compound; space group; functional; result
RbTlIn₂Cl₄; P2/m, No. 10; r²SCAN; elastic Debye temperature 127.0 K
RuPtNiAl; F4̄3m, No. 216; MVS; mean Fermi velocity 1.482 10⁵ m/s